rev-vdW-DF2//r²SCAN+rVV10 predicts that the reaction F* + H* → HF(g) (recombinative desorption) at two bonded surface atoms (Si-F and C-H) on otherwise H-covered 4H-SiC(11-20) (1.07 nm² cell) (remark: not checked against measurements) has a reaction energy ΔE with the products at infinite separation of 4.25 eV, a reaction energy excluding product desorption of 3.64 eV and a gaseous product desorption energy of 0.60 eV.